Calculated properties

formula, space group, case, functional, remark, result
low-cristobalite SiO₂(101) carrying 4.9 single (Q³) SiOH groups per 100 Å², -, "reaction B-O-H* + Ti(OMe)4 → B-O-Ti(OMe)3* + MeOH (next cycle's ligand exchange; following O-H* + BCl3 → O-BCl2* + HCl and then O-BCl2* + H2O → O-BCl(OH)* + HCl and then O-BCl(OH)* + H2O → O-B(OH)2* + HCl; the grafted B is bonded to one O of the surface), computational cell spanning 1.63 nm^2", RPBE//r2SCAN+rVV10, not checked against measurements, pre-reaction adsorption energy (negative = energetically favorable) 0.24 eV; ΔE_rxn (separated reactants → separated products) 0.37 eV; ΔE_rxn from separated reactants to products still adsorbed on the surface 0.58 eV; desorption energy E_des of the gaseous product -0.20 eV
"hydroxylated (1̄11) surface of monoclinic HfO₂ (2.3 terminal OH/nm², 2.3 bridging OH/nm², 2.3 H₂O/nm²)", -, "surface O atom (bonded to H and Hf, and to Zr of the adsorbate; 0.1 Å below the adsorbate-free surface's top heavy atom) beside the adsorbed product of the step O-H* + Zr(NMe2)4 → O-Zr(NMe2)3* + HNMe2, coverage 0.76 × 10¹⁴ cm⁻²", PBEsol ΔSCF on r2SCAN+rVV10 geometries, "its lab check passed, but had no case like this; the product may have lower forms", "O 1s core-level binding energy (CLBE, from the surface's pre-adsorption vacuum level, aligned to one measured peak) 536.51 eV; O 1s core-level shift with respect to the substrate line 1.62 eV"
"a rearranged form of bare monoclinic ZrO2(001), after replacing 5.6 O per nm² by 2 Br each", -, 1.07 nm² cell, r2SCAN+rVV10, "a rebuilt layer, which a real surface needn't reach; from a provisional projection", "average Zr-O back-bond ICOHP before surface modification (bonds that stay intact, surface Zr that receives 2 added Br) -4.15 eV; back-bond strength as mean ICOHP after modification, intact Zr–O bonds of surface Zr bonded to 2 added Br -4.38 eV"
reaction MoO2(acac)2* + O* → MoO2(acac)* + CH3C(O)2CHC(CH3)O* on Mo(321), -, acac: acetylacetonate, harmonic transition-state theory on RPBE//rev-vdW-DF2, "a lower path, on which other bonds change too, may exist; the barrier may be far too high, as the path may not begin at the reactant's lowest pose; only an estimate, as no saddle converged", "log10 of the forward rate coefficient in s⁻¹ per surface site at 200 °C, for unit coverages of the reactants -12.2; log10 of the forward rate coefficient in s⁻¹ per surface site at 300 °C, for unit coverages of the reactants -7.8; log10 of the forward rate coefficient in s⁻¹ per surface site at 400 °C, for unit coverages of the reactants -4.8; log₁₀(k_−1/s⁻¹), reverse step, per site with θ = 1 for each reacting adsorbate, T = 300 °C -9.7"
acac(ads) + CH₃OH(ads) → Hacac(ads) + CH₃O(ads) on Rh(100), -, "Hacac: acetylacetone (enol), acac: acetylacetonate", r2SCAN+rVV10//rev-vdW-DF2, not checked against measurements, reaction energy for separately adsorbed reactants and products -0.46 eV
interstitial C near the interface of SiO2 on 4H-SiC(1-100), -, "1.0 Å into the amorphous SiO2 from interface 2, bonded to 1 C + 3 Si at charge +2, bonded to 1 C + 2 Si at charge -2", HSE06, one site in one model; one charge is only metastable; includes a wider rearrangement of the stack; the defect moves or rebonds away from this site; not converged with the cell's size; its depth differs with its charge; this method missed its lab check; includes rebonding, configuration-coordinate difference ΔQ between the 0 and -2 charge states 16.5 amu^½ Å
a-In-Ga-O (cation ratio In:Ga = 3:1), -, "O atom (bonded to 3 In and 1 Ga; 2.60 Å from the defect) at an O vacancy holding one H (charge -1; as H on metal; the missing O was bonded to 3 In and 1 Ga; nearest metals Ga at 1.7 Å, In at 1.9 Å, In at 2.4 Å, In at 2.5 Å and In at 3.6 Å)", r2SCAN, "such values missed their lab check; a learned potential made the glass; it may ionize in a larger cell; metals trap two of the electrons, and in HSE06 such forms are almost never as stable as charge +1", oxygen-17 quadrupolar coupling C_Q 1.85 MHz; EFG asymmetry parameter η 0.88
HfO₂ film on the GaN(0001) substrate, -, Hf atom (bonded to 4 O at 2.07 to 2.12 Å and 3 N at 2.42 to 2.61 Å; 2.6 Å from the defect's centre; 0.8 Å into the amorphous HfO2 from the interface at the N face (000-1) of GaN) at an N dangling bond (backed by three Ga) (charge -1; 0.9 Å into the GaN from the interface at the N face (000-1) of GaN) in a stack, HSE06 ΔSCF, atoms' shifts narrowly missed their lab check; one small model of the interface; the frozen core made Hf's shifts 21% too large in test molecules, XPS binding-energy shift of Hf 4f from the same atom's defect-free value -0.20 eV
adsorbate-free Cu(100) surface, -, "ordered monolayer of the thiol C6H5F9S (R-SH → RS* + ½ H2, R = 1H,1H,2H,2H-perfluorohexyl), packing density 3.16 molecules/nm², 1 per supercell", BEEF-vdW on rev-vdW-DF2 geometries, this kind of calculation missed its lab check; without the metal adatoms that real thiolates bind; such changes were mostly too negative, work function shift relative to the uncoated surface 0.27 eV
reaction Mo(HN(CH3)2)(N(CH3)2)3N* → Mo(N(CH3)2)3N* + HN(CH3)2* on Mo/N-terminated β-Mo2N(001), -, -, optB88-vdW//rev-vdW-DF2, this method puts whole depositions too far uphill, reaction energy for separately adsorbed reactants and products -1.62 eV
reaction Ru(EtCp)2* → Ru(cyclo[C(CHCH3)CHCHCHCH])(EtCp)* + H* on Al-terminated RuAl(100) precovered with 22.3 Ru per nm², -, periodic surface cell of 1.61 square nanometres, harmonic transition-state theory on RPBE//rev-vdW-DF2, "an adsorbate's ring lies on the surface, and has nearly left its metal; it may split as it lands; the search may have missed a lower arrangement of the layer; may be too fast, as any rise to the separated fragments isn't counted", log10 k_fwd (s⁻¹) at 200 °C 12.1; log10 k_fwd (s⁻¹) at 300 °C 12.2; log10 k_fwd (s⁻¹) at 400 °C 12.4
ZrSiO4, I41/amd, "vanadium (V, which isn't a vacancy) on Si's site", DD-RSH-CAM, the carriers may be the host's own; a charge may not be stable; this method missed its lab check, lowest stable charge state -3 e
the reaction SiH(CH3)3* → SiH(CH3)2* + CH3* on Ir(111) precovered with 7.8 Cl per nm², -, 1.03 nm² cell, RPBE//rev-vdW-DF2, "the saddle has no imaginary mode on a rigid slab; the layer rearranges into a higher form than its reference, and a lower one may exist; the search may have missed a lower arrangement of the layer; the saddle is mainly another motion than the bond's breaking; the reactant is unbound in this method, so this means little", reaction barrier measured from the adsorbed reactant 3.88 eV
F_O in amorphous In-Ga-Zn-O (In:Ga:Zn = 2:3:1), -, "fourfold oxygen site, bonds of 1.88 and 2.02 Å to Ga, 2.12 Å to Zn and 2.22 Å to In before defect formation", r2SCAN, a learned potential made the glass; not checked against measurements; one site in one model; includes a lasting rearrangement of the glass, "Fermi level, counted upwards from the conduction band minimum, at which the ion takes two electrons and parts into a neutral O vacancy and a distant ion (charge +1) 0.99 eV"
single adatom of Zr at a step of type A (square microfacet) on Co(0001), -, -, RPBE, -, closest Co contact distance at the base of the step 2.46 angstrom; Bader partial charge at the base of the step 1.13 e; size of the Hirshfeld local spin moment at the step foot 0.76 μ_B
"fluorinated β-Ga2O3(010), with 11.6 F per nm²", -, "reaction Ga(acnac)2* + F* + Hacnac(g) → Ga(acnac)3* + HF(g) (acnac = 4-iminopent-2-en-2-olate) at a top Ga atom (originally bonded to 3 F and 2 O), 1.37 nm² cell", ωB97M-V//r2SCAN+rVV10, "not checked against measurements; a state may be metastable; the surface is metastable, as it has a lower form", energy of reaction for ligand uptake -0.37 eV
Si(001)-(2×1) surface terminated with hydrogen except at the reaction site, -, "band of the rock of GeH3 bonded to Ge (2 modes per cell) at the reacting site after the step Ge2H6(g) → Ge2H5* + H* (at the two atoms of one dimer (bare Ge and bare Ge)), slab model with a cell area of 2.4 nm²", r2SCAN+rVV10, the product may have lower forms, relative contribution of the named vibration to the band 79 %
cyclo[CH2CH2CH2CH2CH2CH2CH2CH2] adsorbed on Pt(111), -, -, r2SCAN+rVV10//rev-vdW-DF2, the same calculation in rev-vdW-DF2 missed its lab check on binding energies, harmonic Gibbs free energy of adsorption at 10 Pa and 200 °C 0.11 eV; harmonic Gibbs free energy of adsorption at 10 Pa and 300 °C 0.37 eV; harmonic Gibbs free energy of adsorption at 10 Pa and 400 °C 0.62 eV
Co-Al compound CoAl, Pm3̄m, "relaxed [100] tensile loading at a fixed hydrostatic pressure of 4 GPa, with the pressurized crystal as the stress and strain reference", r2SCAN, "run without spin, though a magnetic state lies lower at the highest stress", strain enthalpy at 1% tensile strain 0.9 meV/atom; strain enthalpy at 2.5% tensile strain 5.5 meV/atom; strain enthalpy at 5% tensile strain 19.8 meV/atom; strain enthalpy at 7.5% tensile strain 40.3 meV/atom; strain enthalpy at 10% tensile strain 65.5 meV/atom; strain enthalpy at 12.5% tensile strain 94.6 meV/atom
transition state in the aqueous cleavage of the Hf-N bond of HfF3-NHHf(OH)3 (a cluster model of the oxidised surface of a nitride of Hf) by water, -, "3 further explicit waters, in pure water, hydrolysis; at this point: Hf-N breaks", ωB97M-V/SMD//B3LYP-D4, -, Wiberg bond index of the Hf–N bond to the leaving group 0.05; intrinsic atomic orbital partial charge on the central hafnium atom 1.88 e; IAO charge on the leaving N -0.97 e
titanium boride (TiB₂), P6/mmm, Ta hopping between interstitial positions, PBEsol on r2SCAN geometries, not checked against measurements, "barrier to migration parallel to the (001) plane 3.74 eV; upper bound on the barrier to 3D long-range migration, E_m 4.35 eV"
amorphous Ru30Ta45N25, -, melt-quenched, PBEsol, a learned potential made the glass, total DOS per atom at the Fermi energy 0.56 states/(eV atom)
Cl-terminated Ge(001)-(2×1), -, "reaction PH3(g) + Cl* → PH2* + HCl(g) (exchange with a surface group; the two bonds swap partners) at a surface Sn atom next to Ge, 2.56 nm² simulation cell", ωB97M-V//r2SCAN+rVV10 with a CCSD(T) cluster correction, not checked against measurements, "ΔE_ads before reaction (negative if bound) -0.20 eV; ΔE_rxn from the separated reactants to the separated products 0.09 eV; reaction energy to the adsorbed product state, referenced to the separated reactants, before desorption -0.01 eV; E_des of the gaseous product 0.10 eV"
zinc-blende GaP, F-43m, "Zn on Ga's site, charge -1, atom: Ga with 4 P at 2.34 to 2.37 Å, 3.8 Å from the defect", PBEsol ΔSCF on r2SCAN geometries, "such values missed their lab check, which had only other elements; one k-point can split like atoms by about 0.3 eV", Ga 2p XPS chemical shift relative to the defect-free host -0.32 eV